First-principles data

Calculations on the mean spectrum of 8 random O atoms in amorphous InGaZnO4 (cooled at 270 K/ps) (defect-free, quenched sample 1, 1 eV broadening, energy scale calibrated to ZnO's measured peak) with r2SCAN with a full core hole (remark: not checked against measurements; a learned potential made the glass) yield a σ_abs at the only O K-edge peak of 0.93 Mb.